r²SCAN+rVV10 with HSE06 band edges run on zinc-blende indium arsenide in #216, Nb incorporated on the In sublattice (remark: a charge may not be stable; this method missed its lab check on levels) finished: ZPL energy for electron capture by the +2 charge state = 0.27 eV, E_rel (e⁻ capture at q = +2) = 0.11 eV, average phonon energy for electron capture in charge state +2 = 22 meV, lower bound on the Huang–Rhys factor S for electron capture in charge state +2 = 5.0, classical electron capture barrier ΔE_b (initial charge +2) = 0.06 eV
B2GP-PLYP-D3(BJ)//ωB97X-D3(BJ) run on unimolecular gas-phase decomposition of AlH2(NH2) to AlH2 + NH2 (remark: not checked against measurements) finished: ΔE_diss(0 K) = 4.63 eV
r²SCAN+rVV10 run on free-standing (111) slab of nonpolar orthorhombic (Pbcn) Hf0.5Zr0.5O2 with 4 cation layers, pristine surface, alternating planes of hafnium and zirconium, indexed using lattice parameters 4.9, 5.7 and 5.2 Å (remark: the same calculation in HSE06 missed its lab check; it may have no barrier to the lower form; only metastable; the k-mesh can miss a band edge) finished: bulk-referenced ionization potential on the side with the higher vacuum level = 7.77 eV, depth of the bulk valence band maximum below the lower of the two surface vacuum levels = 7.65 eV
rev-vdW-DF2 run on solid Zn2(C10H24N3O)2(Et)2 (C10H24N3O has SMILES CN(C)CC([O-])(CN(C)C)CN(C)C), molecular solid, P-1, 1 f.u. per primitive cell finished: ρ = 1.301 g/cc, lowest Γ-point optical phonon wavenumber = 43 cm^-1
PBEsol run on Rh in Fm-3m, Pd on Rh's site at the 1/2⟨110⟩ 60° dislocation, Burgers vector 1/2⟨110⟩, line along ⟨110⟩, glide plane (111), one defect per 8.0 Å of line finished: bulk value of the shortest Pd bond length = 2.69 Å, Lowdin charge of Pd, bulk = 0.25 e
B2GP-PLYP-D3(BJ)//ωB97X-D3(BJ) run on gas-phase ion-pair formation e⁻ + SnMe3(OSiMe3) → SnMe3⁺ + OSiMe3⁻ + e⁻ (remark: not checked against measurements) finished: thermodynamic energy threshold E_thr at 0 K = 7.78 eV
r²SCAN+rVV10 run on Mo(110) with 3.6×10¹⁴ cm⁻² Cl adsorbed on the terrace, etch step *MoCl2 + *Cl → MoCl3(g) (the Mo is an adatom, and takes Cl from the terrace), periodic surface cell, 1.12 nm² in area (remark: not checked against measurements) finished: ΔE_reaction (product adsorbed, most stable form found) = 0.92 eV
HSE06 run on cubic Laves phase Au2Na, crystal structure from r2SCAN finished: areal ballistic conductance for transport normal to the (001) plane = 0.483 ×10¹⁵ S/m², areal ballistic conductance for transport normal to the (110) plane = 0.481 ×10¹⁵ S/m², areal ballistic conductance for transport normal to the (111) plane = 0.458 ×10¹⁵ S/m²
HSE06 on r²SCAN+rVV10 geometries run on tetragonal (P42/nmc) HfO2 co-doped with 6.25 at.% Y and 6.25 at.% Nb (cation basis), stress-free, Hf28Y2Nb2O64 SQS supercell, one configuration (remark: the same calculation in r2SCAN+rVV10 missed its lab check) finished: energy referenced to the polar Pca21 structure = 45.0 meV per formula unit
PBE0-D3(BJ) run on gas-phase reaction TiBr4 + NH3 → TiBr3(NH2) + HBr (remark: not checked against measurements; the barrier from the reactants' complex may be much higher) finished: Δ‡H (one step, 298 K, from separated reactants) = 67.2 kJ/mol, activation entropy at 298 K and 1 bar for a single step, relative to separated reactants = -130 J/(mol K)
r²SCAN+rVV10 run on OH adsorbed on bare monoclinic HfO2(-111), coverage 0.76 per nm², intact (remark: not checked against measurements) finished: E_ads (negative for stable adsorption) = -2.02 eV
r²SCAN+rVV10 run on short-circuited thin-film capacitor of (001)-oriented P4mm PbTiO3 contacted by the SrO planes of two SrRuO3(001) electrodes, 17 cation planes thick, ending in TiO2, cubic perovskite SrRuO3 strained to fit the film, abrupt single-domain model, with Sn in place of all the outermost cations at its top interface, polarized away from the top interface, at the interface that the polarization points toward (remark: not checked against measurements) finished: film–electrode spacing, measured from the outermost cations to the first electrode plane = 1.93 Å, first-layer buckling of the electrode = 0.24 Å, σ_Bader (electrode half next to the interface) = 0.11 e/nm², mean Bader charge on the outermost oxygen atoms of the film = -1.29 e, maximum height of the film's O atoms above its outermost cation plane = -0.16 Å
RPBE//rev-vdW-DF2 run on the reaction SiH2Br2* → SiHBr2* + H* on Si-terminated C49-TiSi2(021) (axes a < c < b) (remark: not checked against measurements) finished: surface reaction energy ΔE, each adsorbate in its own cell = -0.64 eV
rev-vdW-DF2 run on CH3CH adsorbed on Ir(111) (remark: this method missed its lab check) finished: formation energy with CH4(g) and H2(g) as reference states = 1.12 eV
HSE06 run on tetragonal lead titanate, F incorporated on the O sublattice, 1b site, 1 Ti neighbours, mean distance 1.76 Å, μ_i = μ_i(elemental phase) (remark: not checked against measurements) finished: defect formation enthalpy with the Fermi energy at midgap = -1.07 eV, ground-state defect charge for E_F − E_V = E_g/2 = 1 e, formation energy at the VBM for charge state +1 = -2.64 eV, formation energy at the VBM for charge state 0 = -0.29 eV
ωB97X-D3(BJ) run on gaseous RhMeF2, name: difluoro(methyl)rhodium finished: zero point energy (ZPE) = 1.096 eV, minimum harmonic frequency ω_min = 113 cm^-1, highest harmonic vibrational frequency = 3219 cm^-1